First-principles data

## O<sub>2</sub> interstitial in melt-quenched amorphous InGaZnO<sub>4</sub> (quench rate: 3 K/ps), charge -2, as a peroxide ion, with O bonded to Zn at 1.95 Å, Zn at 2.11 Å, and O bonded to Ga at 1.96 Å, Zn at 2.09 Å
r2SCAN results
remark: a learned potential made the glass
interatomic distance in the O–O bond: 1.497 Å
highest local vibrational mode frequency of the defect (harmonic, frozen host): 864 cm-1
average Bader charge of those O atoms: -0.71 e